Calculated properties

We ran vdW-DF-cx on Na3Li2InO4 (space group C2) (remark: doubtful: the cell and its end members may not have kept one structure) and found that its energy relative to the composition-weighted average of Li5InO4 and Na5InO4 in their C2/m forms is 59.10 meV/atom.